{"formula": "anti-CdCl2-type Cs₂O(112̄0) slab", "sg": "No. 166", "case": "18.6 Å thick layer", "xc": "PBEsol", "IP [eV]": 2.2}
{"formula": "karrooite (MgTi₂O₅)", "case": "(001) surface plane, 10.0 Å thick layer", "xc": "PBEsol", "IP [eV]": 6.1}
{"formula": "Pt1 Se8 Sn2 Zr1", "sg": "No. 10", "case": "sheet, 1L", "xc": "r²SCAN+D3(BJ)", "IP [eV]": 6.1}
{"formula": "Hg1 S4 Zn3(010) slab", "sg": "No. 8", "case": "7.9 Å thick layer", "xc": "PBEsol+D3(BJ)", "IP [eV]": 5.9}
{"formula": "As1 Ga3 P2(100) slab", "sg": "No. 119", "case": "3.9 Å thick layer", "xc": "HSE06@PBE", "IP [eV]": 5.7}
{"formula": "Bi2 Sb2 Se3 Te3", "sg": "No. 8", "case": "sheet, number of layers: 2", "xc": "PBE+D3", "remark": "doubtful", "IP [eV]": 5.5}
{"formula": "C2 K2 Pt1", "case": "(11-20) film, film thickness ~10 Å, plane indexed on the ordered lattice, Cs replacing the outermost K atoms", "xc": "PBEsol", "IP [eV]": 2.0}
{"formula": "MgHgZn2O4", "sg": "P3m1", "case": "(11-20) surface, 8.4 Å film", "xc": "PBE", "IP [eV]": 5.7}
{"formula": "zinc-blende InP(110) slab", "sg": "No. 216", "case": "18.7 Å thick layer", "experiment": "ionisation energy = 5.69 eV (zincblende, (110) face, 300 K, photoemission)", "xc": "PBE+D4", "IP [eV]": 5.3}
{"formula": "Ca1 Li2 O4 Si1(100) slab", "sg": "No. 121", "case": "10.0 Å thick layer", "xc": "PBEsol", "IP [eV]": 6.9}
{"formula": "stishovite (SiO₂)", "sg": "No. 136", "case": "(110) surface plane, 14.8 Å thick layer", "experiment": "SiO2 (amorphous): ionisation energy = 9.4 eV", "xc": "HSE06@PBE", "IP [eV]": 9.3}
{"formula": "Cd1 S2 Zn1(112̄0) slab", "sg": "No. 156", "case": "5.9 Å thick layer", "xc": "PBE", "IP [eV]": 6.1}
{"formula": "antifluorite K₂PtCl₆(110) slab", "case": "3.4 Å thick layer", "xc": "BLYP", "IP [eV]": 6.3}
{"formula": "AgGaNBr", "sg": "R3m", "case": "(11-20) surface, 5.0 Å film", "xc": "HSE06", "IP [eV]": 6.2}
{"formula": "Ge2 Se1 Sn1 Te2(112̄0) slab", "sg": "No. 156", "case": "8.5 Å thick layer", "xc": "rSCAN", "IP [eV]": 5.0}
{"formula": "cristobalite-type GeO₂(001) slab", "sg": "No. 92", "case": "9.1 Å thick layer", "xc": "PBE", "IP [eV]": 8.1}
{"formula": "In2TeSe", "sg": "Pmn21", "case": "sheet, 2 layers", "xc": "HSEsol", "IP [eV]": 5.8}
{"formula": "O4 Rh1 Ta1(110) slab", "sg": "No. 109", "case": "9.5 Å thick layer", "xc": "PBEsol", "IP [eV]": 6.5}
{"formula": "Zn2Ti3O8", "sg": "R-3m", "case": "(0001) surface, 14.1 Å film", "xc": "LDA", "IP [eV]": 6.9}
{"formula": "Hf1 S1 Se1", "case": "neutral Hf monovacancy (next to 4 S and 2 Se) in a sheet, supercell size: 27 atoms", "xc": "PBE", "remark": "doubtful", "IP [eV]": 6.3}
{"formula": "N5 Sc4 Y1(100) slab", "sg": "No. 12", "case": "18.8 Å thick layer", "xc": "PBE", "IP [eV]": 3.8}
{"formula": "alpha-MgH₂(001) slab", "case": "18.0 Å thick layer", "xc": "HSE06", "IP [eV]": 6.1}
{"formula": "Lu1 Na1 S1 Se1(110) slab", "sg": "No. 109", "case": "11.9 Å thick layer", "xc": "HSE06@PBE", "IP [eV]": 5.6}
{"formula": "monoclinic In₂Ge₂O₇(110) slab", "case": "10.6 Å thick layer", "xc": "HSE06@PBE", "IP [eV]": 8.8}
{"formula": "As1 Ga1 In2 P2(010) slab", "sg": "No. 44", "case": "6.1 Å thick layer", "xc": "HSE06@PBE", "IP [eV]": 5.2}
{"formula": "In2Al2N3P", "sg": "Cm", "case": "(010) surface, 7.0 Å film", "xc": "HSE06", "IP [eV]": 6.0}
{"formula": "YNbO4", "sg": "P2/c", "case": "(001) surface, 10.6 Å film", "xc": "PBE", "IP [eV]": 7.2}
{"formula": "S1 Se1 W1", "sg": "No. 160", "case": "sheet, 1L", "xc": "PBE+D3(BJ)", "remark": "doubtful", "IP [eV]": 5.0}
{"formula": "H1 Si3 Sn1", "case": "sheet", "xc": "HSE03", "IP [eV]": 4.9}
{"formula": "Cd2 I1 P1(112̄0) slab", "sg": "No. 156", "case": "4.3 Å thick layer", "xc": "PBE", "IP [eV]": 5.6}
{"formula": "Pt1 S2 Se2 Zr1", "sg": "No. 6", "case": "sheet, number of layers: 2", "xc": "LDA", "remark": "doubtful", "IP [eV]": 6.1}
{"formula": "Ag1 Br3 Li2(010) slab", "sg": "No. 12", "case": "6.0 Å thick layer", "xc": "PBE", "IP [eV]": 6.1}